At the GGA-PBE level, the Co$_\text{Ru}^{×}$ defect in Ru$_{2}$CoNiAl$_{4}$ (R-3m, #166) (32-atom host supercell) (remark: doubtful: the average over energy may be far from the value at the Fermi level itself, and can even change the other way) shows a density of states within about 0.4 eV of the Fermi energy of 0.304 states/eV per atom.